* p-OSG (SiCOH) with 2 CH3 per 3 Si (cell composition Si27C18O45H54), reaction Si-CH3 + HBr → Si-Br + CH4 of one molecule with one Si-CH3 bond, before reaction, with the molecule sitting by one 1.84 Å bond taken as typical, where the attacked silicon bonds to 3 O and 1 C and the departing carbon to 3 H and 1 Si, making angles of 110°, 111° and 111° with the bond: r²SCAN+rVV10 (remark: the glass is a bond-switching model) Bader effective charge of the Si being attacked 3.14 e, Bader charge q(C) of the leaving atom -0.82 e, atoms-in-molecules (AIM) net charge of the molecule's bromine -0.26 e, q_Bader(transferred H) 0.24 e
* H12Si108 model of a-Si:H with 10% H, reaction Si-H + HBr → Si-Br + H2 of one molecule with one Si-H bond, at one 1.5 Å bond picked as typical, with the attacked Si bonded to H at 1.50, Si at 2.38, Si at 2.39 and Si at 2.41 Å, and the leaving H to 1 Si, at the transition state: r²SCAN+rVV10 (remark: a learned potential made the glass) Bader effective charge of the Si being attacked 0.14 e, Bader charge q(H) of the leaving atom -0.09 e, atoms-in-molecules (AIM) net charge of the molecule's bromine -0.57 e, q_Bader(transferred H) -0.04 e
* Si44O66 model of amorphous SiOₓ with x = 1.5, reaction Si-O + HCl → Si-Cl + H-O of one molecule with one Si-O bond, at one 1.66 Å bond picked for a low transition state, with the attacked Si bonded to 3 O and 1 Si, and the leaving O to 2 Si at an angle of 121° to the bond, before the molecule comes: r²SCAN+rVV10 (remark: the glass is a bond-switching model) Bader effective charge of the Si being attacked 2.34 e, Bader charge q(O) of the leaving atom -1.63 e
* Zn2SiO4 (amorphous), reaction Si-O + CH3OH → Si-OCH3 + H-O of one molecule with one Si-O bond, prior to the molecule's approach, one 1.66 Å Si–O bond taken as typical, attacked Si bonded to 4 O, leaving O to 2 Si and 1 Zn angled at 120°, 121° from the bond: r²SCAN+rVV10 (remark: a learned potential made the glass) Bader effective charge of the Si being attacked 3.23 e, Bader charge q(O) of the leaving atom -1.62 e
* borophosphosilicate glass with three B and two P to 14 Si (modelled as Si28B6P4O75), reaction Si-O + HBr → Si-Br + H-O of one molecule with one Si-O bond, at one 1.6 Å bond picked for a low product, with the attacked Si bonded to 4 O, and the leaving O to 1 B and 1 Si at an angle of 140° to the bond, with the molecule beside it, before it reacts: r²SCAN+rVV10 (remark: the glass is a bond-switching model) Bader effective charge of the Si being attacked 3.28 e, Bader charge q(O) of the leaving atom -1.63 e, atoms-in-molecules (AIM) net charge of the molecule's bromine -0.11 e, q_Bader(transferred H) 0.14 e
* normal-density SiO2 continuous random network generated by bond switching, reaction Si-O + HCl → Si-Cl + H-O of one molecule with one Si-O bond, reactant geometry with the molecule by one typical bond, r(Si–O) = 1.62 Å, θ(Si–O–Si) = 156°, CN(attacked Si) = 4 O, CN(leaving O) = 2 Si: r²SCAN+rVV10 (remark: the glass is a bond-switching model) Bader effective charge of the Si being attacked 3.27 e, Bader charge q(O) of the leaving atom -1.63 e, atoms-in-molecules (AIM) net charge of the molecule's chlorine -0.33 e, q_Bader(transferred H) 0.32 e
* organosilicate glass (SiCOH) with one methyl group to three Si (modelled as Si30C10O55H30), reaction Si-O + HBr → Si-Br + H-O of one molecule with one Si-O bond, at one 1.63 Å bond picked as typical, with the attacked Si bonded to 3 O and 1 C, and the leaving O to 2 Si at an angle of 144° to the bond, in the product: r²SCAN+rVV10 (remark: the glass is a bond-switching model; the attacked bond doesn't fully break) Bader effective charge of the Si being attacked 3.04 e, Bader charge q(O) of the leaving atom -1.53 e, atoms-in-molecules (AIM) net charge of the molecule's bromine -0.70 e, q_Bader(transferred H) 0.68 e
* amorphous silicon nitride with excess silicon and 13 at.% incorporated H (SiN:H, simulated as Si52N56H16), reaction Si-N + HCl → Si-Cl + H-N of one molecule with one Si-N bond, at one 1.76 Å bond picked for a low product, with the attacked Si bonded to 1 H, 2 N and 1 Si, and the leaving N to 3 Si at angles of 119° and 125° to the bond, at the transition state: r²SCAN+rVV10 (remark: the glass is a bond-switching model; the highest of 2 saddles; leaves out any barrier to the bond's final parting; a higher saddle may lie on the way) Bader effective charge of the Si being attacked 2.42 e, Bader charge q(N) of the leaving atom -2.02 e, atoms-in-molecules (AIM) net charge of the molecule's chlorine -0.75 e, q_Bader(transferred H) 0.47 e